formula & space group & system & method & remark & result \\
\hline
W(110), with half a layer of O in threefold hollows (2×1) & - & surface W atom (bonded to H, O and 10 W; 1.2 Å below the adsorbate-free surface's top heavy atom; one of 2 alike) beside the adsorbed product of the step H2 → H* + H* (H2 dissociates at a bond to H), coverage 0.88 per nm² & r²SCAN on r²SCAN+rVV10 geometries & the product may have lower forms & ground-state QTAIM charge of W 0.55 e; final-state Bader charge of W, including the core-hole charge -0.01 e \\
bare β-Si3N4(0001) & - & W atom (bonded to 4 N, and to 3 N of the surface) of intact adsorbed W(NtBu)2(NMe2)2, coverage 0.67 per nm² & r²SCAN on r²SCAN+rVV10 geometries & the surface is metastable, as it has a lower form; partly dissociated, with a bond stretched by over 18% & ground-state QTAIM charge of W 2.47 e \\
ordered Hf$_{0.5}$Zr$_{0.5}$O$_2$ & Pc, No. 7 & substitutional tungsten impurity at the hafnium site neighboring a vacant oxygen site (WHf–VO), polar orthorhombic phase, Hf and Zr in alternate (001) planes, charge -2, on the O site with 2 Zr at 2.04 to 2.16 Å and 1 Hf at 2.13 Å, atom: W with 5 O at 2.04 to 2.36 Å and 1 Zr at 2.70 Å, part of the defect & r²SCAN & - & W Bader charge q (ground state) 0.98 e \\
amorphous Al2O3 with 7.2 F per nm² & - & W atom (bonded to 6 C) of intact adsorbed W(CO)6, coverage 0.90 per nm² & r²SCAN on r²SCAN+rVV10 geometries & one small patch, and a learned potential made the glass; the surface is metastable, as it has a lower form & ground-state QTAIM charge of W 1.58 e; final-state Bader charge of W, including the core-hole charge 1.33 e; core-hole-induced increase in the adsorbate's Bader electron count (overestimates CT) 0.05 \\